HSE06-D3(BJ)//r2SCAN+rVV10 predicts that the reaction O-Fe(iPr-amd)* + H2O + H2O → O-Fe(OH)* + HiPr-amd + H2O (co-reactant's ligand exchange; following O-H* + Fe(iPr-amd)2 → O-Fe(iPr-amd)* + HiPr-amd; the grafted Fe is bonded to one O and one OH of the surface; iPr-amd = N,N'-diisopropylacetamidinato) on alpha-cristobalite SiO2 (101) surface, single silanol coverage 4.9 /nm² (lateral cell area of 1.63 nm²) (remark: r2SCAN+rVV10 missed its lab check on barriers) has an energy barrier measured from the adsorbed state of 0.34 eV, a ΔE_TS with reactants at infinite separation as reference of -1.01 eV, a reverse barrier height with respect to the products in their adsorbed state of 0.34 eV and a ΔE‡_overall, largest rise from any state to a subsequent one, desorption step included of 2.16 eV.